{"formula": "Sr3CoSi2O8", "sg": "C2/c", "xc": "PBE+U", "largest spin moment on one atom [μB]": 2.760}